When a neutral nitrogen vacancy defect (site 2 of 2) in BN (P-6m2) (48-atom cell) is calculated with GGA-PBE, the total spin magnetic moment of the cell is 1 μ_B and the maximum spin magnetic moment on a single atom is 0.125 μ_B.
When antimony on the tellurium site (next to 6 Pb) in Pb3EuTe4 (Pm-3m) (6.25% Sb) is calculated with GGA-PBE (remark: doubtful), the total spin magnetic moment of the cell is 27.01 μ_B.
When a neutral oxygen vacancy defect (site 2 of 3) in Mn5O8 (C2/m) (26-atom cell) is calculated with GGA-PBE, the total spin magnetic moment of the cell is 0.000 μ_B and the maximum spin magnetic moment on a single atom is 3.595 μ_B.
When phosphorus on the selenium site (site 2 of 3) in Cr2ZnO2Se2 (Cm) (1 in 8) is calculated with r²SCAN, the total spin magnetic moment of the cell is 23 μ_B and the maximum spin magnetic moment on a single atom is 2.546 μ_B.
We ran r²SCAN on N substituting for O (2-fold site) in CrZrO3 (Pnma) (8.33% N) (remark: not the ground state) and found that its total spin magnetic moment of the cell is 15 μ_B and its maximum spin magnetic moment on a single atom is 3.637 μ_B.
We ran PBE+D4 on sodium on the calcium site in fluorite CaF2 (1 in 8) and found that its total spin magnetic moment of the cell is 0.928 μ_B and its maximum spin magnetic moment on a single atom is 0.078 μ_B.
We ran LDA on nitrogen on the oxygen site (site 1 of 3) in Ta2O5 (Cmmm) (10% N) and found that its total spin magnetic moment of the cell is 1 μ_B and its maximum spin magnetic moment on a single atom is 0.658 μ_B.
When In substituting for Cd (next to 3 Se and 1 Te) in Cd3Hg3Se2Te4 (P3m1) (1 in 9) is calculated with GGA-PBEsol (remark: doubtful: the moment doesn't fit the electron count, so bands are partly filled on this k-mesh), the total spin magnetic moment of the cell is 0.555 μ_B and the maximum spin magnetic moment on a single atom is 0.081 μ_B.